Simulation summary

gas-phase dissociative ionization e⁻ + GaMeI → GaI⁺ + CH3 + 2 e⁻ by PBE0-D3(BJ)//ωB97X-D3(BJ) (remark: not checked against measurements) → thermochemical reaction threshold ΔE(0 K) 10.01 eV
CH5N in water, singlet; ligand, in any protonation state: methylamine by ωB97M-V/SMD//B3LYP-D4 with no outer waters → highest occupied molecular orbital (HOMO) energy -9.312 eV, lowest unoccupied molecular orbital (LUMO) energy (state may be diffuse) 1.459 eV, solvation free energy (continuum model) -15.6 kJ mol⁻¹, dipole moment μ 1.86 D
HCO* → CO* + H* on Ni/Si-terminated NiSi(111) by RPBE//rev-vdW-DF2 (remark: a much lower path may exist) → ETS − EIS, with the adsorbed reactant as initial state 1.28 eV
clean (10-10) surface of GaN following HCl adsorption to a coverage of 4.1 molecules/nm², removal of one surface atom as NH3(g), surface unit cell of 0.99 nm² by HSE06//r2SCAN+rVV10 (remark: not checked against measurements; an upper bound) → energy of removal at the most favourable site found, using surface ligands where any are needed 5.84 eV
cubic Cu [Fm-3m, no. 225], single B-step kink (close-packed step, triangular microfacet) on (111), derived from the unreconstructed high-index (9 11 5) face with one kink every 6.3 Å and 7.3 Å wide terraces by LDA on rescaled PBEsol geometries (remark: the same calculation in r2SCAN+rVV10 missed its lab check; not converged with the slab's thickness or the k-mesh) → kink formation energy Ek 165 meV, estimated mean separation of thermally excited kinks (25 °C, independent-kink approximation) 78 nm, estimated mean separation of thermally excited kinks (200 °C, independent-kink approximation) 7.5 nm, estimated mean separation of thermally excited kinks (400 °C, independent-kink approximation) 2.4 nm
face-centered cubic Rh, migration of the Al_{Rh}–V_{Rh} pair, path: the lowest for long-range travel by RPBE → barrier height for migration 1.50 eV
gas-phase dissociative ionisation to a cation made up of loosely bound fragments (SnH2(PH3) + e⁻ → SnH2⁺ + PH3 + 2e⁻) by PBE0-D3(BJ)//ωB97X-D3(BJ) (remark: not checked against measurements) → thermochemical reaction threshold ΔE(0 K) 8.47 eV
amorphous InGaZnO4 of low density (5.53 g/cm³), Ga atom (bonded to 4 O; 2.49 Å from the defect) at an O vacancy holding one H (charge +1; as H on metal; the missing O was bonded to 1 In and 2 Ga; nearest metals Ga at 1.7 Å, In at 2.2 Å, Ga at 2.5 Å, Zn at 3.0 Å and Ga at 3.5 Å) by r2SCAN (remark: not checked against measurements; a learned potential made the glass; without the cell's charged background, about 0.2 eV higher per unit of positive charge; with the core hole its sign may differ) → initial-state gallium 1s core-electron binding energy minus its mean value in the film without defects 0.17 eV, initial-state Ga 1s core-level binding energy shift relative to the same atom in the defect-free structure 0.24 eV
tetragonal (P42/nmc) HfO2 with Nb on 6.25% of the cation sites and N on 3.12% of the anion sites, stress-free, one quasi-random Hf30Nb2O62N2 cell by r2SCAN+rVV10 → N effective coordination number 2.5, average bond length of N 2.011 angstrom
interstitial H near the interface of amorphous HfO2 on amorphous In2O3, 6.8 Å into the amorphous In2O3 from interface 2, bonded to 1 O at charge +1, bonded to 2 In at charge -1 by HSE06 (remark: one site in one model; shallow levels aren't counted) → stable charge q between the valence and conduction band edges of a-In2O3 1 e
bare Mo(110), reaction Ru(EtCp)2 → C14H17Ru* + H* (by C-H scission; Ru(EtCp)2 = bis(ethylcyclopentadienyl)ruthenium) at a full inhibitor layer of aniline (bound by aniline → C6H6N* + ½ H2; 2.6 per nm²), less one molecule per cell,, 1.54 nm² cell, gas at 10 Pa by transition-state theory on optB88-vdW//r2SCAN+rVV10 (remark: not checked against measurements; with estimated vibrations) → log10(net TOF / s⁻¹) at 150 °C, without competing reactions 4.2, log10(net TOF / s⁻¹) at 250 °C, without competing reactions 4.1, log10(net TOF / s⁻¹) at 350 °C, without competing reactions 4.1
(001)-oriented SrRuO3/P4mm-BaTiO3/SrRuO3 heterostructure with SrO-terminated electrodes under short-circuit boundary conditions, 17 cation planes thick, ending in TiO2, cubic perovskite SrRuO3 strained to fit the film, abrupt single-domain model, at the interface that the polarization points toward by r2SCAN+rVV10 (remark: not checked against measurements) → areal density of Ti(film)–Sr(electrode) contacts 25.4 per nm², shortest Ti(film)–Sr(electrode) distance 3.40 angstrom, mean separation of film Ti and electrode Sr atoms in contact across the interface 3.40 angstrom, areal density of Ba(film)–Sr(electrode) contacts 6.4 per nm², shortest Ba(film)–Sr(electrode) distance 3.96 angstrom, mean separation of film Ba and electrode Sr atoms in contact across the interface 3.96 angstrom
the gas-phase dissociative ionization e⁻ + Si(CF3)Cl2 → Si(CF3)Cl⁺ + Cl + 2 e⁻ by r2SCAN-D4//ωB97X-D3(BJ) (remark: not checked against measurements) → thermochemical reaction threshold ΔE(0 K) 12.75 eV
disordered RuO2 layer on Ru(0001), with 3.8 OH per nm² (a model of ruthenium's native oxide), butanethiol adsorbed, 1.57 nm² surface unit cell by r2SCAN+rVV10 (remark: one patch of a glass that a learned potential made) → shortest S–Ru distance between the molecule and the surface (S in the molecule, Ru in the surface) 2.47 angstrom, shortest H–O distance between the molecule and the surface (H in the molecule, O in the surface) 1.93 angstrom, shortest S–H distance between the molecule and the surface (S in the molecule, H in the surface) 2.46 angstrom, net molecular charge in the adsorbed state (Bader partitioning) 0.30 e
F-terminated β-Ga2O3(010) (11.6 F/nm²), reaction Ga* + 3 F* + 2 SiCl4(g) → Ga vacancy + GaFCl2(g) + 2 SiFCl3(g) at a top Ga atom (originally bonded to 3 F and 2 O), surface unit cell of 1.37 nm² by r2SCAN+rVV10 (remark: this method missed its lab check on which materials etch; the surface is metastable, as it has a lower form) → energy change of the overall reaction per etched atom 3.09 eV
gas-phase ion-pair dissociation e⁻ + GeCl2(OH2) → GeCl(OH2)⁺ + Cl⁻ + e⁻ by CCSD(T)//ωB97X-D3(BJ) (remark: not checked against measurements) → thermochemical reaction threshold ΔE(0 K) 7.06 eV
amorphous oxide with a metal composition of In:Ga:Zn = 2:1:1, O atom (bonded to 1 In and 3 Zn; 3.10 Å from the defect) at interstitial H (charge -1; as a hydroxyl; nearest metals Zn at 2.5 Å, Zn at 2.6 Å, In at 2.6 Å, In at 2.8 Å and Ga at 2.8 Å) by r2SCAN (remark: such values missed their lab check; a learned potential made the glass; metals trap two of the electrons, and in HSE06 such forms are almost never as stable as charge +1; includes a lasting rearrangement of the glass; the sign means little, as η is near 1) → ¹⁷O quadrupole coupling constant (C_Q) -1.46 MHz, η (EFG) 0.93
H interstitial in amorphous In-Ga-Zn-O (In:Ga:Zn = 3:1:1), site-averaged value by r2SCAN + transition-state theory (remark: a learned potential made the glass; not checked against measurements) → order of magnitude (log10) of the per-second rate at which the proton moves to another O by its lowest-barrier hop at 100 °C, charge state +1 6.1, order of magnitude (log10) of the per-second rate at which the proton moves to another O by its lowest-barrier hop at 250 °C, charge state +1 8.0, order of magnitude (log10) of the per-second rate at which the proton moves to another O by its lowest-barrier hop at 400 °C, charge state +1 9.1
adsorbate-free Al(111), adsorbed product of the step SiMe3(NMe2) → SiMe3* + NMe2*, coverage 0.91 × 10¹⁴ cm⁻² by r2SCAN on r2SCAN+rVV10 geometries (remark: the product may have lower forms) → work function (WF) of the surface with the adsorbed species 3.86 eV
dissociative electron ionisation of an isolated ReO3Cl molecule into ReO3⁺, atomic chlorine and 2 outgoing electrons by PBE0-D3(BJ)//ωB97X-D3(BJ) (remark: not checked against measurements) → thermochemical reaction threshold ΔE(0 K) 14.82 eV
electron-induced dipolar dissociation of gaseous BCl(OH)2 into BCl(OH)⁺ and OH⁻ by ωB97M-V//ωB97X-D3(BJ) (remark: not checked against measurements) → thermochemical reaction threshold ΔE(0 K) 11.56 eV
O ingress at the Si-terminated (10-12) face of TaSi2, O at 1.0 at./nm², from its strongest binding site on the surface to its strongest within 2.15 Å below it by BEEF-vdW on rescaled rev-vdW-DF2 geometries (remark: not checked against measurements; a lower route may have been missed) → Ea (overall, without ZPE) 3.31 eV
gaseous Si(NMe2)3(NEtMe), name: tris(dimethylamino)(ethylmethylamino)silane by ωB97M-V//ωB97X-D3(BJ) → N 2p contribution to the orbital from which the electron is removed in vertical ionisation 77 %, H 1s contribution to the orbital from which the electron is removed in vertical ionisation 16 %, C 2p contribution to the orbital from which the electron is removed in vertical ionisation 5 %, RMS radius of the orbital vacated by vertical ionization 2.4 angstrom
interstitial H in amorphous In-Ga-O with an In/Ga atomic ratio of 1/2, model 7 (180 atoms/cell) by r2SCAN + transition-state theory (remark: a learned potential made the glass; the activation energy is too high, to judge by measurements) → log D (base 10, D in cm²/s) for the +1 charge state at 100 °C -18.7, log D (base 10, D in cm²/s) for the +1 charge state at 200 °C -15.2, log D (base 10, D in cm²/s) for the +1 charge state at 300 °C -12.9, log D (base 10, D in cm²/s) for the +1 charge state at 400 °C -11.3